According to DFT (r2SCAN), Zr on Ga's site next to a vacancy of O in β-Ga2O3 [C2/m] (on the Ga site with 6 O neighbours at a mean 2.00 Å and the O site with 3 Ga neighbours at a mean 1.87 Å, net spin 0 μB at charge +1 and 1 μB at charge 0) (remark: the pair isn't bound at some charges; one charge would lose its carrier to a band; the host also self-traps holes; from an extrapolated curve; such barriers missed their lab check, and real ones can be far lower) has a nonradiative hole capture barrier in the Marcus approximation, charge state 0 before capture of 0.74 eV.